Computed values

P-substituted Al(111) (one host atom replaced in the top layer) by BEEF-vdW on rescaled rev-vdW-DF2 geometries (remark: the same calculation in rev-vdW-DF2 missed its lab check on pure metals) -> energy change on replacing one aluminum atom with phosphorus drawn from gaseous PH3 less 3/2 H2, the removed atom going to solid aluminum -0.05 eV, segregation energy E_seg with respect to the same type of site at a depth of 4.7 Å (negative if this site is favoured) -0.42 eV
S in place of one Si atom in the top plane of the Ni/Si-terminated NiSi(111) surface, axes b < a < c by RPBE on rescaled rev-vdW-DF2 geometries (remark: the same calculation in rev-vdW-DF2 missed its lab check on pure metals) -> substitution energy ΔE_sub (S reservoir: H2S gas minus H2, Si reservoir: solid Si) -0.21 eV, segregation energy E_seg with respect to the same type of site at a depth of 4.9 Å (negative if this site is favoured) -1.64 eV
P in place of one W atom 3.1 Å below the W(100) surface by rev-vdW-DF2 (remark: this method missed its lab check on pure metals) -> energy change on replacing one tungsten atom with phosphorus drawn from gaseous PH3 less 3/2 H2, the removed atom going to solid tungsten 0.79 eV, segregation energy E_seg with respect to the same type of site at a depth of 4.6 Å (negative if this site is favoured) -0.61 eV
Mo substituted at the W position in non-crystalline Ru46W28N26, average over sites by PBEsol on r2SCAN geometries (remark: not checked against measurements; a learned potential made the glass; only 2 sites gave a value) -> energy of substitution with Mo and W chemical potentials taken from the bulk elements -0.09 eV
substitutional Cu at the Ru site 2.2 Å below the Ru/Si-terminated (110) surface of CsCl-type RuSi by rev-vdW-DF2 (remark: this method missed its lab check on pure metals) -> energy to replace one ruthenium atom with copper using the elemental solids as reservoirs 1.60 eV, segregation energy E_seg with respect to the same type of site at a depth of 4.2 Å (negative if this site is favoured) -0.56 eV
Br in place of one N atom in the top plane of the TiN(100) surface, optimized geometry has Br off its nominal site by BEEF-vdW on rescaled rev-vdW-DF2 geometries (remark: the same calculation in rev-vdW-DF2 missed its lab check on pure metals) -> substitution energy (Br taken from gaseous HBr minus ½ H2, N returned to gaseous NH3 minus 3/2 H2) -0.50 eV, segregation energy E_seg with respect to the same type of site at a depth of 4.3 Å (negative if this site is favoured) -6.87 eV
Al-terminated γ-TiAl(110) with one Ti atom replaced by C at a depth of 1.3 Å, C ends up off the lattice site after optimization, indexed with 4 atoms per unit cell by rev-vdW-DF2 (remark: this method missed its lab check on pure metals; metastable, as a structure with a displaced host atom lies lower) -> reaction energy for C substitution on the Ti site, consuming CH4(g) and producing 2 H2(g) and Ti(s) 2.68 eV, segregation energy E_seg with respect to the same type of site at a depth of 4.2 Å (negative if this site is favoured) 0.16 eV
Ge_Al defect 4.9 Å beneath the Al/Sc-terminated (111) surface of Al3Sc by RPBE on rescaled rev-vdW-DF2 geometries (remark: the same calculation in rev-vdW-DF2 missed its lab check on pure metals) -> energy to replace one aluminum atom with germanium using the elemental solids as reservoirs 0.07 eV